DFT results

formula  symmetry  case  theory  remark  computed lowest dipole-allowed excitonic transition energy (using the G_0W_0 gap) [eV]
Nb4CaNa2O8  Cmce, #64  -  the Bethe-Salpeter equation (on r2SCAN's bands, from G0W0's gap)  -  2.14
Rb7Na3Er4(IO3)F21  R3m  -  the Bethe-Salpeter equation (on r2SCAN's bands, from G0W0's gap)  4f levels left out  6.08
SrSbO3  R-3, #148  gap: G0W0  the Bethe-Salpeter equation (on r2SCAN's bands, from G0W0's gap)  -  3.05
calcium dioxide (CaO2)  C2/c, #15  gap: G0W0  the Bethe-Salpeter equation (on r2SCAN's bands, from G0W0's gap)  -  6.16
K2NaMoO3F3  R3  gap: G0W0  the Bethe-Salpeter equation (on r2SCAN's bands, from G0W0's gap)  -  5.21
In2SbP2F12Cl3  P1, #1  gap: G0W0  the Bethe-Salpeter equation (on r2SCAN's bands, from G0W0's gap)  -  5.60
(C2H6)(CH4)(HCl)2(PBrF2)  P1  -  the Bethe-Salpeter equation (on r2SCAN's bands, from G0W0's gap)  -  5.79
potassium triniobate (KNb3O8)  Cmcm, #63  gap: G0W0  the Bethe-Salpeter equation (on r2SCAN's bands, from G0W0's gap)  -  4.26
TlLi3F6  P31c, #159  gap: G0W0  the Bethe-Salpeter equation (on r2SCAN's bands, from G0W0's gap)  -  5.56
Al6(C3H8N6)F20·2H2O  P1, #1  gap: G0W0  the Bethe-Salpeter equation (on r2SCAN's bands, from G0W0's gap)  -  6.52
Li2MgTaNb3O8  R-3m  gap: G0W0  the Bethe-Salpeter equation (on r2SCAN's bands, from G0W0's gap)  -  2.41
K2P2TeO8  P4bm, #100  gap: G0W0  the Bethe-Salpeter equation (on r2SCAN's bands, from G0W0's gap)  -  5.99
In4GeP4F25Br  P1, #1  gap: G0W0  the Bethe-Salpeter equation (on r2SCAN's bands, from G0W0's gap)  -  5.98
MoO3-II  P21/m  -  the Bethe-Salpeter equation (on r2SCAN's bands, from G0W0's gap)  -  3.57
TaBi2YBa4O12  P2/m, #10  gap: G0W0  the Bethe-Salpeter equation (on r2SCAN's bands, from G0W0's gap)  -  2.56
tribarium tungstate (Ba3WO6)  Fm-3m, #225  -  the Bethe-Salpeter equation (on r2SCAN's bands, from G0W0's gap)  -  3.95